Computed values

Crystal  Case  Theory  Remark  Result
α-cristobalite SiO2(101) with 4.9 single silanols per nm²  band of the O-H stretch of OH bonded to Hf (the highest in wavenumber of 3 such; one mode per cell) at the reacting site before the step Hf-O-H* + ZrCl4 → Hf-O-ZrCl3* + HCl (earlier: HfCl4 binds at O-H and loses Cl as HCl, then H2O replaces the grafted group's Cl with OH, releasing HCl (three times)), 1.6 nm² cell  DFT (PBEsol)  not checked against measurements; rough, from few k-points  infrared intensity (per cell, summed over both in-plane directions) 78 km/mol
AlN(10$\bar{1}$0) slab with a single H adsorbed on every top-layer N and a single NH$_{2}$ on every top-layer Al  band of the C-H stretch of CH3 bonded to N (mixed with the antisymmetric C-H stretch of CH3 bonded to N; the 2nd highest in wavenumber of 3 such; one mode per cell) at the reacting site after the step N-H* + Hf(NMe2)4 → N-Hf(NMe2)3* + HNMe2, 0.9 nm² supercell  DFT (PBEsol)  not checked against measurements; the product may have lower forms  infrared intensity (per cell, field normal to the surface) 56 km/mol
hydroxylated α-Al2O3(0001), with 15.3 bridging OH per nm²  band of the Al-O stretch of OH bonded to two Al (mixed with the motion of the slab's own bonds; one mode per cell) at the reacting site after the step O-HfCl3* + H2O → O-HfCl2(OH)* + HCl (earlier: HfCl4 binds at O-H and loses Cl as HCl), 1.4 nm² cell  DFT (PBEsol)  not checked against measurements; the product may have lower forms; less sure, as it couples to atoms that were held; rough, from few k-points  infrared intensity (per cell, summed over both in-plane directions) 310 km/mol
clean Si(001)-2×1  band of the umbrella of CH3 bonded to Si (one mode per cell) at the reacting site after the step SiH3CH3(g) → SiH2CH3* + H* (at neighbouring atoms of two dimers in one row (bare Ge and bare Ge)), 2.4 nm² cell  DFT (PBEsol)  not checked against measurements; the product may have lower forms; rough, from few k-points  infrared intensity (per cell, summed over both in-plane directions) 29 km/mol
clean Si0.75Ge0.25(001)-2×1  band of the bend of SiH bonded to Ge and two Si (2 modes per cell) at the reacting site after the step GeH4(g) → GeH3* + H* (at the two atoms of one dimer (bare Si and bare Si)), 2.4 nm² supercell  DFT (PBEsol)  not checked against measurements; the product may have lower forms  infrared intensity (per cell, field normal to the surface) 0.2 km/mol
hydroxylated m-HfO$_{2}$($\bar{1}$11) (2.3 terminal OH and 2.3 μ-OH per nm²)  band of the bend of OH bonded to two Hf (the 5th highest in wavenumber of 5 such; one mode per cell) at the reacting site after the step O-H* + HfI4 → O-HfI3* + HI, 1.3 nm² supercell  DFT (PBEsol)  not checked against measurements; the product may have lower forms  infrared intensity (per cell, field normal to the surface) 5.8 km/mol
2×1-reconstructed (100) face of germanium with each row consisting of identically oriented OH–Ge–Ge–H dimers  band of the Hf-N stretch of N bonded to two C and Hf (mixed with the rock of CH3 bonded to N; skeletal bend at N bonded to two C and Hf; the 2nd highest in wavenumber of 3 such; one mode per cell) at the reacting site after the step O-H* + Hf(NEtMe)4 → O-Hf(NEtMe)3* + HNEtMe, 1.3 nm² supercell  DFT (PBEsol)  not checked against measurements; the product may have lower forms  infrared intensity (per cell, field normal to the surface) 0.1 km/mol
β-Si$_{3}$N$_{4}$(0001) with NH$_{2}$ and NH coverages of 6.0 and 6.0 nm⁻²  band of the symmetric N-H stretch of weakly hydrogen-bonded NH2 bonded to Si (4 modes per cell) at the reacting site after the step N-H* + MoF6 → N-MoF5* + HF, 1.5 nm² supercell  DFT (PBEsol)  not checked against measurements; the product may have lower forms  infrared intensity (per cell, field normal to the surface) 20 km/mol
hydroxylated m-ZrO$_{2}$($\bar{1}$11) surface at a bridging OH coverage of 4.5 nm⁻²  band of the bend of OH bonded to Hf and Zr (mixed with the Hf-O stretch of OH bonded to Hf and Zr; the 3rd highest in wavenumber of 3 such; one mode per cell) at the reacting site after the step O-H* + HfCl4 → O-HfCl3* + HCl, 1.3 nm² supercell  r2SCAN+rVV10  not checked against measurements; the product may have lower forms  infrared intensity (per cell, field normal to the surface) 6.2 km/mol
hydrogen-terminated Si$_{0.5}$Ge$_{0.5}$(100) (2×1 reconstruction, one hydrogen atom at each end of every dimer)  band of the antisymmetric C-H stretch of CH3 bonded to Si (6 modes per cell) at the reacting site after the step Si-H* + SiMe3(NMe2) → Si-SiMe3* + HNMe2, 1.2 nm² supercell  DFT (PBEsol)  not checked against measurements; one random arrangement of the alloy; the product may have lower forms  infrared intensity (per cell, field normal to the surface) 7.9 km/mol
bare Al(111) surface  band of the symmetric Hf-Cl stretch of Cl bonded to Hf (one mode per cell) at the reacting site after the step HfCl4 → HfCl3* + Cl*, 1.1 nm² supercell  DFT (PBEsol)  not checked against measurements; the product may have lower forms  infrared intensity (per cell, field normal to the surface) 11 km/mol